First-principles data

According to r2SCAN meta-GGA, TaVGeC (P63mc) has a density of 10.12 g/cm³, an energy above competing phases of 22 meV/atom, a cohesive energy of 6.55 eV/atom and a states at Fermi level of 0.38 per eV per atom.
At the r2SCAN+D4 level, NbSe<sub>2</sub>Br<sub>2</sub> (C2/m, monoclinic) shows a density of 5.20 g/cm³ and an energy above competing phases of -15 meV/atom.
According to r2SCAN meta-GGA, Hg<sub>2</sub>MoO<sub>5</sub> (P-1, triclinic) has a density of 7.34 g/cm³, an energy above competing phases of 38 meV/atom and a cohesive energy of 3.82 eV/atom.
According to r2SCAN+U, GeV<sub>2</sub>O<sub>4</sub> (Fd-3m, cubic) has a density of 5.29 g/cm³ and an energy above competing phases of 71 meV/atom.
According to DFT (PBE), Ca<sub>3</sub>Pt<sub>7</sub>B<sub>2</sub> (R-3m, rhombohedral) has a density of 12.38 g/cm³, an energy above competing phases of -71 meV/atom, a cohesive energy of 5.59 eV/atom and a states at Fermi level of 0.20 per eV per atom.
At the r2SCAN meta-GGA level, tetragonal Ba2FeMoO6 (P4/mmm, no. 123) shows a density of 6.58 g/cm³, a cohesive energy of 5.69 eV/atom and a states at Fermi level of 0.179 per eV per atom.
According to r2SCAN meta-GGA, CaCe<sub>2</sub>Os<sub>3</sub>Si<sub>3</sub> (P4/nmm, tetragonal) has a density of 8.81 g/cm³, an energy above competing phases of 27 meV/atom, a cohesive energy of 6.02 eV/atom and a states at Fermi level of 0.77 per eV per atom.
At the r2SCAN meta-GGA level, CsCaBi (P4/nmm) shows a density of 4.63 g/cm³ and a cohesive energy of 2.61 eV/atom.
At the r2SCAN meta-GGA level, MgNiBi<sub>2</sub> (Cmcm, orthorhombic) shows a density of 8.89 g/cm³, an energy above competing phases of 226 meV/atom, a cohesive energy of 2.66 eV/atom and a states at Fermi level of 0.43 per eV per atom.
According to r2SCAN meta-GGA, LiCaIr<sub>4</sub>B<sub>4</sub> (F222, orthorhombic) has a density of 10.02 g/cm³, an energy above competing phases of 1 meV/atom, a cohesive energy of 6.30 eV/atom and a states at Fermi level of 0.16 per eV per atom.
At the r2SCAN meta-GGA level, Ti<sub>3</sub>ZnC (Pm-3m, cubic) shows a density of 5.14 g/cm³, a cohesive energy of 5.19 eV/atom and a states at Fermi level of 0.59 per eV per atom.
At the r2SCAN meta-GGA level, InSb (P4<sub>2</sub>/mnm, tetragonal) shows a density of 5.28 g/cm³ and an energy above competing phases of 71 meV/atom. In experiments on InSb (zincblende, F-43m), the density is 5774 kg/m³ (300 K).
According to DFT (PBE), Rh<sub>7</sub>Te (P4/nmm, tetragonal) has a density of 10.44 g/cm³, an energy above competing phases of 26 meV/atom, a cohesive energy of 5.37 eV/atom and a states at Fermi level of 1.33 per eV per atom.
At the r2SCAN+rVV10 level, LiH<sub>6</sub>AsO<sub>6</sub> (P2<sub>1</sub>, monoclinic) shows a density of 3.09 g/cm³ and a cohesive energy of 3.86 eV/atom.
According to r2SCAN meta-GGA, HoAgSe<sub>2</sub> (P-42<sub>1</sub>m, tetragonal) has a density of 7.40 g/cm³ and an energy above competing phases of -9 meV/atom. When HoAgSe2 (tetragonal, AgYbS2 type, I41md) is measured, the density is 7.42 g/cm³ (X-ray).
At the DFT (PBE) level, Ta<sub>5</sub>ReB<sub>4</sub> (P4/m, tetragonal) shows a density of 15.22 g/cm³, an energy above competing phases of 48 meV/atom, a cohesive energy of 8.04 eV/atom and a states at Fermi level of 0.24 per eV per atom.